Calculated properties

Zr3Ir2NiZnAl2(010) (Amm2, orthorhombic), 6.1 Å film / r2SCAN / average distance from each atom to its closest neighbor: 2.566 angstrom / extent of the slab's atomic coordinates along the surface normal: 4.519 angstrom / minimum interatomic distance: 2.453 angstrom
Bi3PS3(010) (P21/m, monoclinic), 8.1 Å film / r2SCAN (remark: doubtful: it includes the strain energy of another functional's geometry) / surface formation energy: 0.28 J m-2
Ti3Co2Ga3 (P31m, trigonal), neutral Co monovacancy, 24-atom cell / HSE06 / mean density of states in a window of roughly ±0.4 eV centred on EF: 0.371 states/eV per atom
tetragonal SrHfO3, Mg replacing Hf, 1 in 8 / HSE06 (remark: doubtful: it includes the strain energy of another functional's geometry) / ΔE_sub: 9.76 eV
Sc5Sb4Se(010) (Immm, orthorhombic), 8.6 Å film / LDA (remark: doubtful: it includes the strain energy of another functional's geometry) / surface formation energy: 0.73 J m-2
Au3Ag2 (P4/m) / TM / mean density of states in a window of roughly ±0.4 eV centred on EF: 0.256 states/eV per atom
Bi2FeAlO6 (R-3, rhombohedral), neutral Al-on-Fe antisite defect, 40-atom cell / HSE06 (remark: not the ground state) / calculated largest energy gap near the Fermi level: 2.968 eV / calculated HOMO-LUMO energy gap ΔEHL: 2.968 eV / net spin magnetic moment per cell: 15 μB / highest spin magnetic moment among all atomic sites: 4.175 μB
ScAlO3 (P21/m), (010) surface, 6.5 Å film / PBEsol / EA: 1.81 eV
BaSrIn(110) (F-43m, cubic), 5.8 Å film / r2SCAN / average distance from each atom to its closest neighbor: 3.395 angstrom / extent of the slab's atomic coordinates along the surface normal: 3.422 angstrom / minimum interatomic distance: 3.311 angstrom
V3Te (Pm-3n) / r2SCAN-L / cell volume per atom: 14.7 A^3/atom
Rb2MoWBr12 (R-3m) / r2SCAN / highest spin magnetic moment among all atomic sites: 1.245 μB
CdTe (P42/mnm, tetragonal) / MS-PBEl / enthalpy of formation: -0.42 eV/atom [measured: CdTe (F-43m): formation enthalpy -92.5 kJ/mol, or -0.479 eV/atom (single crystal, 298 K)]
Cd5ZnS3Te3 (Cm, monoclinic), neutral Te-on-Cd antisite defect (site 4 of 5), 36-atom cell, from the pure elements / PBEsol / formation energy: 2.23 eV
Nb4AlC2P (P-6m2, hexagonal), Hg replacing Al, 1 in 4 / PBEsol / ΔE_sub: 0.55 eV
CsLuTe2(11-20) (R-3m, rhombohedral), 6.6 Å film / r2SCAN+SOC (remark: doubtful: it includes the strain energy of another functional's geometry) / surface formation energy: 0.44 J m-2
Sc6In2O (Fm-3m, cubic), neutral interstitial In, 36-atom cell, from the pure elements / SevenNet-l3i5 (machine-learned potential) / formation energy: 2.22 eV
LaPdAuGe2, thin (100)-oriented layer, about 9 Å thick (on the ordered crystal's own axes), with Ag for the outermost Au / PBEsol / electron work function: 4.12 eV
WTi2C2Si (P63/mmc), Ga substituting for Si, 1 in 8 / PBEsol+DMFT / largest paramagnetic-state d-shell local moment at long times: 0.088 μB / instantaneous d-shell moment (maximum over sites): 1.562 μB
AlB2-type BaGa2(11-20), 13.1 Å film / PBEsol / surface formation energy: 0.90 J m-2
TiSn3S6Se2 (C2), Te substituting for Se, 1 in 4 / PET-OMAD-S (machine-learned potential) / ΔE_sub: 0.49 eV
PtNi2Cu5 (I4/mmm), (100) surface, 5.4 Å film / r2SCAN / calculated band-gap energy: 0.00 eV
Y2ZrRh3 (P-3m1), (10-10) surface, 4.1 Å film / PBEsol / electron work function: 3.08 eV
Mg3HfTi2N6 (C2/m, monoclinic) / HSEsol (remark: doubtful) / conduction-band effective mass: 0.41 m_e
Mg2InSbN4 (Pmn21, orthorhombic), Ge replacing Sb, 1 in 4 / LDA (remark: doubtful: the moment doesn't fit the electron count, so bands are partly filled on this k-mesh) / net spin magnetic moment per cell: 0.863 μB / highest spin magnetic moment among all atomic sites: 0.183 μB